formula, space group, case, theory, remark, result
aluminum nitride, -, "S–Ge defect pair (S_N–Ge_Al), charge -1, spin 1/2, about Cs symmetry, nucleus: Ge with 2 N at 2.00 Å, 1 S at 2.52 Å and 2 Al at 2.58 Å, part of the defect and with the most spin", DD-PBE0 on HSE06 geometries, the isotropic part lacks core polarization, ⁷³Ge Fermi contact hyperfine interaction -73.5 MHz; uniaxial part (A∥ − A_iso)/2 of the Ge-73 hyperfine tensor -28.5 MHz
cristobalite-like germanium diselenide, I4̄2d, interstitial B, r²SCAN+rVV10, -, "r_min(B–Se), charge state q = -3 2.00 Å"
SiH₃ on I-precovered Mo(321) (6.3 I/nm²), -, cell cross-section 1.11 nm^2, r²SCAN+rVV10//rev-vdW-DF2, the same calculation in rev-vdW-DF2 missed its lab check on clean surfaces, "reaction energy of formation from gaseous SiH₄ and gaseous H₂ -1.84 eV; change in adsorbate binding energy from the clean surface (positive = weakened, negative = strengthened) 0.89 eV"
"substrate-free HfO₂ film with a thickness of 5 cation layers, cut parallel to the (101) plane of the polar Pca21 crystal", -, "polar axis ∥ c, adsorbate-free", one-shot HSE06 on r²SCAN+rVV10 orbitals and geometries, not checked against measurements; it may have no barrier to the lower form; only metastable; the k-mesh can miss a band edge, χ (P⁺ surface) 1.40 eV; electron affinity E_vac − EC on the side with negative bound polarization charge 3.03 eV
trinickel silicide, Pm3̄m, "V_Ni–I complex, I coordinated by 11 Ni and 1 Si, one Si displaced from its site onto the Ni sublattice, vacancy formation energy included, I referenced to I2 gas and removed Ni to elemental Ni", PBEsol on rescaled r²SCAN geometries, not checked against measurements, dissolution energy neglecting zero-point vibrations 4.46 eV; ΔE_sol (with r2SCAN ZPE correction) 4.48 eV
polar Pca2₁ phase of HfO₂ with 6.25 cat.% Y and 6.25 cat.% Nb, -, "(001) thin film, in-plane biaxial strain +2%, one Hf₂₈Y₂Nb₂O₆₄ quasirandom supercell, homogeneous ferroelectric switching with the path passing through the tetragonal polymorph", r²SCAN+rVV10, "not checked against measurements; the tetragonal structure is no minimum here, so the path may pass by others", "reaction energy of polarization switching, E_final − E_initial, without dopant rearrangement -2.9 meV per formula unit; Ps along c (ΔP/2) 45.6 μC/cm2"
second transition state in the aqueous cleavage of the Si-O bond of Si(CH2CH2CF3)(CH3)2-OSiH3 (a cluster model of a silylated oxide or low-k film) by water, -, "3 further explicit waters, in pure water, associative path; at this point: Si-O breaks and H transfer", ωB97M-V/SMD//B3LYP-D4, -, Si-O Wiberg bond order (bond to the leaving group) 0.29; intrinsic atomic orbital partial charge on the central silicon atom 1.54 e; charge of the departing O atom in the intrinsic atomic orbital basis -1.03 e
"hydroxylated monoclinic ZrO2(-111), with 4.5 bridging OH per nm²", -, "surface Zr atom (bonded to 7 O, and to F of the adsorbate; 1.2 Å below the adsorbate-free surface's top heavy atom) beside intact adsorbed hexafluorobutadiene, coverage 0.75 per nm²", HSE06 ΔSCF on r²SCAN+rVV10 geometries, "its lab check passed, but had no case like this; less sure for a transition metal in a compound", ΔEB(Zr 3d5/2) relative to the substrate line 0.63 eV
Si₅₂N₅₆H₁₆ model of Si-rich a-SiN:H with 13% hydrogen content, -, "reaction Si-Si + NH3 → Si-NH2 + H-Si of one molecule with one Si-Si bond, Si–Si bond of 2.37 Å selected to give a low product energy, with 3 N and 1 Si around the attacked Si and 3 N plus 1 Si on the leaving Si, at angles of 98°, 98° and 117° to the bond", transition-state theory on r²SCAN+rVV10, "not checked against measurements; the glass is a bond-switching model; other bonds change too; may be several orders of magnitude too high; includes the molecule's move from another atom, where it may react more easily; no tunnelling or back reaction", "common logarithm of the rate constant in s⁻¹ at T = 25 °C, given a molecule neighboring the bond -15.5"
"scission of the Si-O bond of Si(C₂H₅)(CH₃)₂-OSiH₃ by water with the help of H₃PO₄ in aqueous medium, with Si(C₂H₅)(CH₃)₂-OSiH₃ a cluster model of a silylated oxide or low-k film", -, "extra explicit H2O: 3, etchant: 1 mol/L, pathway: direct, no adduct", LC-ωPBE-D3(BJ)/SMD//B3LYP-D4, this method missed its lab check; the change with temperature is unreliable, log10 of the reaction rate per bond in 1/s from the Eyring equation at 80 °C with 1 M etchant -3.6; log10 of the reaction rate per bond in 1/s from the Eyring equation at 160 °C with 1 M etchant -2.4
"Ta_5 cluster on α-cristobalite SiO₂(101) (2.4 OSiMe3/nm², 2.4 OH/nm²)", -, most favorable lying-down configuration, r²SCAN+rVV10, may include a change of the surface itself; an atom lies within the surface; the flat form isn't level, closest Ta···Ta contact within the cluster 2.40 Å; shortest distance to a surface H atom 2.01 Å; Bader net charge on the supported cluster (positive = electron-deficient) 1.67 e; net Hirshfeld spin moment of the cluster 0.9 μB; energy to detach the cluster from the support with its shape held frozen (positive if bound) 3.63 eV
Si–O bond cleavage at SiF₂-O in the SiF₂O(SiH₂O) ring (a cluster model of strained SiO₂) by H₃PO₄ in aqueous solution, -, "3 additional explicit water molecules, 1 M etchant, associative mechanism", PBE0-D3(BJ)/SMD//B3LYP-D4, this method missed its lab check, "G_rel of the 4th intermediate (adduct, 25 °C, separated reactants as reference) -17.9 kJ mol⁻¹; ΔG of TS5 (Si–O cleavage) vs. separated reactants at 25 °C -12.2 kJ mol⁻¹; Gibbs free energy change from the separated reactants to the product complex at 25 °C -101.4 kJ mol⁻¹"
hafnium silicate, I4₁/amd, "vacancy–F defect pair (V_Hf–F_O), charge state -3", r²SCAN, such values missed their lab check, "initial-state EB(defective) − EB(pristine) for O 1s, averaged over 2 atoms 3.3 Å from the defect center -0.59 eV; defect-induced change in the 2p binding energy of one silicon atom 3.4 Å from the center of the defect (initial-state model, relative to the perfect crystal) -1.32 eV; oxygen 1s initial-state core-level shift (CLS) in binding energy with respect to the pristine crystal, for the one atom with the lower value among 2 inequivalent types 3.4 Å from the center of the defect -1.96 eV; initial-state ΔEB(O 1s) w.r.t. perfect crystal (avg. of 2 atoms at r = 3.4 Å from defect center, higher-valued of 2 site types at this r) -0.45 eV; defect-induced change in the 1s binding energy of one oxygen atom 3.5 Å from the center of the defect (initial-state model, relative to the perfect crystal) -0.44 eV"
B_C–H complex near the interface between SiO₂ and the polar faces of 4H-SiC, -, "at a depth of 3.8 Å in 4H-SiC, measured from interface 1 between its Si face (0001) and SiO₂", HSE06, one site in one model; not checked against measurements, "passivation reaction energy Er w.r.t. H₂ molecules, with the Fermi energy at the centre of the 4H-SiC band gap (negative values exothermic) 0.48 eV"
H interstitial in amorphous Ga-Zn-O (Ga:Zn = 1:2), -, sample-averaged value, DD-PBE0 + transition-state theory with r²SCAN prefactors, "a learned potential made the glass; the activation energy is too high, to judge by measurements", lg(D / cm² s⁻¹) at 100 °C for q = +1 -19.1; lg(D / cm² s⁻¹) at 200 °C for q = +1 -15.4; lg(D / cm² s⁻¹) at 300 °C for q = +1 -13.0
"Si₃H₈* → SiH₃SiH₂SiH₂* + H* on Nb-precovered, Si-terminated NbSi₂(101̄2) (16.9 Nb/nm²)", -, cell cross-section 1.53 nm^2, optB88-vdW//rev-vdW-DF2, "the same calculation in rev-vdW-DF2 missed its lab check on clean surfaces' barriers; the surface itself rearranges; the layer rearranges into a lower form than its reference; the layer is metastable; no saddle, as the path falls straight to the products; a reactant or product has no intact minimum; further bonds break past the saddle", E_max(proposed path) − E(gas-phase reactant) -2.38 eV
"gallium zinc oxide (amorphous, 1 Ga per 1 Zn)", -, "Zn atom (neighbours O at 1.87, 1.89 and 2.02 Å; nearest metal Zn at 2.65 Å; 2.58 Å from the defect) at interstitial H (charge +1; as a hydroxyl; nearest metals Zn at 2.2 Å, Ga at 2.3 Å, Zn at 2.4 Å, Zn at 2.6 Å and Ga at 2.6 Å)", HSE06 on r²SCAN geometries, such values missed their lab check; a learned potential made the glass, ⁶⁷Zn quadrupole coupling C_Q (eQV_zz/h) 47.4 MHz; electric field gradient asymmetry parameter 0.80
"[In(OH)₃-OSi(OH)₃]⁻ + OH⁻ reaction (In–O bond cleavage, aqueous, cluster model of In silicate)", -, "reactants plus 3 explicit H2O, etchant conc. 1 M, hydrolysis route", LC-ωPBE-D3(BJ)/SMD//B3LYP-D4, "this method missed its lab check; continuum solvation is poor at so high a charge; includes the metal's uptake of water; the metal may hold too few waters; forms with a further bridge, which can be much lower, were left out", Gibbs free energy change from the separated reactants to the product complex at 25 °C 14.2 kJ mol⁻¹
glassy SiO_x at x = 1.5 (Si₄₄O₆₆ structural model), -, "reaction Si-Si + H2 → Si-H + H-Si of one molecule with one Si-Si bond, one 2.36 Å bond screened for low saddle-point energy, nearest neighbours 2 O plus 2 Si for the attacked Si and 2 O plus 2 Si for the leaving Si, whose remaining bonds lie 97°, 115° and 117° from this one", r²SCAN on r²SCAN+rVV10 geometries, not checked against measurements; the glass is a bond-switching model, ΔE(free molecule + empty glass → pre-reaction complex) 0.42 eV
"indium zinc oxide (amorphous, 1 In per 2 Zn)", -, "O atom (bonded to 2 In and 2 Zn; 3.86 Å from the defect) at an O vacancy (charge +2; the missing O was bonded to 1 In and 3 Zn; nearest metals Zn at 2.5 Å, In at 2.8 Å, Zn at 2.9 Å, Zn at 3.0 Å and Zn at 3.1 Å)", LAK on r²SCAN geometries, such values missed their lab check; a learned potential made the glass, ¹⁷O quadrupolar coupling constant C_Q -2.34 MHz
4H-SiC, P63mc, "S on C's site next to interstitial F, 4H polytype, charge 0, spin 1/2, on the hexagonal site of C, about Cs symmetry, nucleus: C with 4 Si at 1.84 to 1.88 Å, 1.84 Å from the atom with the most spin", r²SCAN on HSE06 geometries, probably depends on the cell's size; in a test radical the isotropic part was over 25% off the all-electron value, A_iso(¹³C) 51.9 MHz; b(¹³C) (where A∥ = a + 2b) 0.75 MHz
"dissociation of adsorbed SiH₃CH₃ into adsorbed SiH₂CH₃ and H on Cl-covered, Si-terminated tetragonal MoSi₂(112) (8.1 Cl nm⁻²)", -, cell cross-section 1.24 nm^2, harmonic transition-state theory on optB88-vdW//rev-vdW-DF2, "the same calculation in rev-vdW-DF2 missed its lab check on clean surfaces' barriers; the layer has a lower arrangement that the search missed; the surface itself rearranges; the layer rearranges into a higher form than its reference, and a lower one may exist; may include a further rebuilding of the surface", decadic logarithm of the reactive sticking coefficient at 300 °C in the absence of blocking by the layer -15.6
"aqueous conversion of [Fe(C3H4N2)2(OH)(H2O)3]²⁺ (octahedral, sextet, ligand bound by 2 ring N, protonated at ring N ×2) to [Fe(C3H4N2)2(OH)(H2O)2]²⁺ (trigonal bipyramidal, sextet, ligand bound by 2 ring N, protonated at ring N ×2)", -, "balanced by liquid water; ligand, in any protonation state: imidazole", LC-ωPBE-D3(BJ)/SMD//B3LYP-D4 with no outer waters, not checked against measurements, ΔG⦵ at 25 °C 9.8 kJ mol⁻¹
theta-Al2O3, C2/m, "Hf on Al's site next to a vacancy of O, charge 0, spin 1/2, on the Al site with 6 O at a mean 1.93 Å and the O site with 3 Al at a mean 1.79 Å, about Cs symmetry, nucleus: O with 3 Al at 1.74 to 1.87 Å, 3.34 Å from the atom with the most spin, mean of 2 alike", HSE06, -, ¹⁷O isotropic hyperfine coupling constant -37.7 MHz; anisotropic part b of the ¹⁷O hyperfine interaction (A∥ = a_iso + 2b) -4.14 MHz; ¹⁷O quadrupolar coupling constant CQ 3.97 MHz; asymmetry parameter η 0.31; spin-up minus spin-down electron count in the atom's Voronoi cell 0.034 electrons; s-orbital spin population in the atom's PAW sphere 0.004 electrons